{"formula": "bare α-Al2O3(0001)", "case": "reaction SiH2Cl2 → SiH2Cl* + Cl* (dissociative adsorption), slab area 1.37 nm² per cell", "xc": "r²SCAN+rVV10", "new Si-O bond length in the product [angstrom]": 1.65, "new Cl-Al bond length in the product [angstrom]": 2.13}
{"formula": "α-cristobalite SiO2(101) with 4.9 single silanols per nm²", "case": "reaction Ge-O-H* + SiH(NMe2)3 → Ge-O-SiH(NMe2)2* + HNMe2 (next cycle's ligand exchange; following O-H* + GeCl4 → O-GeCl3* + HCl and then O-GeCl3* + H2O → O-GeCl2(OH)* + HCl and then O-GeCl2(OH)* + H2O → O-GeCl(OH)2* + HCl and then O-GeCl(OH)2* + H2O → O-Ge(OH)3* + HCl; the grafted Ge is bonded to one O of the surface), 1.63 nm² cell", "xc": "r²SCAN+rVV10", "new Si-O bond length in the product [angstrom]": 1.65}
{"formula": "hydroxylated anatase TiO2(001) surface with a terminal OH density of 4.7 nm⁻²", "case": "reaction O-H* + Si2Cl6 → O-Si(SiCl3)Cl2* + HCl (first ligand exchange; SiCl3 = trichlorosilyl), periodic surface cell, 1.28 nm²", "xc": "r²SCAN+rVV10", "remark": "other bonds change too", "length of the newly formed Si-O bond in the product [angstrom]": 1.64}
{"formula": "monoclinic-phase HfO2(-111) with no adsorbates", "case": "reaction SiH(NMe2)3 → SiH(NMe2)2* + NMe2* (dissociative adsorption), periodic surface cell, 1.31 nm²", "xc": "r²SCAN+rVV10", "length of the newly formed Si-O bond in the product [angstrom]": 1.63, "length of the newly formed N-Hf bond in the product [angstrom]": 2.10}